Simulation summary

Within PBEsol ΔSCF on r2SCAN+rVV10 geometries, a surface Ru atom (bonded to 9 Ru, and to Cl and W of the adsorbate; 0.1 Å above the adsorbate-free surface's top heavy atom; one of 2 alike) beside reacted WCl6 (split into Cl4W (on Ru) and 2 × Cl (on Ru)) on bare Ru(0001) (coverage 0.99 per nm²) (remark: its lab check passed, but had no case like this; other products may be lower) is found to have a binding energy of the Ru 3d5/2 photoemission line (zero at the Fermi level, calibrated using one measured line) of 279.76 eV and a Ru 3d5/2 relative binding energy (substrate line set to zero) of -0.23 eV.

A Ru atom (in O4Ru; bonded to 4 O) of reacted RuO4 (inserted into a surface bond) on Cl–Ge(100)(2×1) with one Ge–Cl bond per dimer atom (coverage = 0.78/nm2) was studied in r2SCAN ΔSCF on r2SCAN+rVV10 geometries (remark: its lab check passed, but had no case like this; its calibration, in a metal, may not carry over; other products may be lower; less sure, as electrons probably drifted into a level that the hole pulls down; less sure for a transition metal in a compound), where its Ru 3d5/2 binding energy (referenced to the vacuum level of the adsorbate-free surface, calibrated to one measured line) equals 288.34 eV.